- ZrTa2WC4, (11-20)-oriented slab, approximately 8 Å thick, with V on the outermost Ta sites: PBEsol+DMFT highest long-lived on-site d-electron moment in the paramagnetic (PM) phase 0.413 Bohr magnetons, largest equal-time local magnetic moment of any d shell 1.836 Bohr magnetons, quasiparticle mass renormalization 1.142
- Ca2CuO3 (space group Immm): PBEsol+DMFT highest long-lived on-site d-electron moment in the paramagnetic (PM) phase 0.751 Bohr magnetons, largest equal-time local magnetic moment of any d shell 0.905 Bohr magnetons
- L12 Fe3Ga, Hg dopant on a Ga site, x_Hg = 12.5%: PBEsol+DMFT highest long-lived on-site d-electron moment in the paramagnetic (PM) phase 1.848 Bohr magnetons, largest equal-time local magnetic moment of any d shell 2.360 Bohr magnetons
- NbMn4P2 (space group No. 136): PBEsol+DMFT highest long-lived on-site d-electron moment in the paramagnetic (PM) phase 0.418 Bohr magnetons, largest equal-time local magnetic moment of any d shell 1.980 Bohr magnetons, quasiparticle mass renormalization 1.508
- CaNbO3 (space group Pnma): PBEsol+DMFT highest long-lived on-site d-electron moment in the paramagnetic (PM) phase 0.273 Bohr magnetons, largest equal-time local magnetic moment of any d shell 1.498 Bohr magnetons, quasiparticle mass renormalization 1.312
- Ca2IrRhO6 (space group No. 12): PBEsol+DMFT highest long-lived on-site d-electron moment in the paramagnetic (PM) phase 0.062 Bohr magnetons, largest equal-time local magnetic moment of any d shell 1.141 Bohr magnetons, quasiparticle mass renormalization 1.011
- TiAu9 (space group No. 12): PBEsol+DMFT highest long-lived on-site d-electron moment in the paramagnetic (PM) phase 0.304 Bohr magnetons, largest equal-time local magnetic moment of any d shell 1.684 Bohr magnetons
- Co4Pt3 (space group No. 139), (100) face, 4.0-Å-thick slab: PBEsol+DMFT highest long-lived on-site d-electron moment in the paramagnetic (PM) phase 1.692 Bohr magnetons, largest equal-time local magnetic moment of any d shell 1.935 Bohr magnetons, quasiparticle mass renormalization 4.444
- WVS2Se2 (space group No. 1): PBEsol+DMFT highest long-lived on-site d-electron moment in the paramagnetic (PM) phase 0.382 Bohr magnetons, largest equal-time local magnetic moment of any d shell 1.840 Bohr magnetons
- FeCoTe4 (space group No. 10), isolated sheet, 1 ML: PBEsol+DMFT highest long-lived on-site d-electron moment in the paramagnetic (PM) phase 1.551 Bohr magnetons, largest equal-time local magnetic moment of any d shell 2.133 Bohr magnetons, quasiparticle mass renormalization 2.748
- VB (space group No. 11): PBEsol+DMFT highest long-lived on-site d-electron moment in the paramagnetic (PM) phase 0.097 Bohr magnetons, largest equal-time local magnetic moment of any d shell 1.764 Bohr magnetons, quasiparticle mass renormalization 1.179
- W3VS7Se (space group No. 156), neutral vacancy on the W sublattice (site 3 of 3), 36-atom host supercell: PBEsol+DMFT highest long-lived on-site d-electron moment in the paramagnetic (PM) phase 0.476 Bohr magnetons, largest equal-time local magnetic moment of any d shell 1.815 Bohr magnetons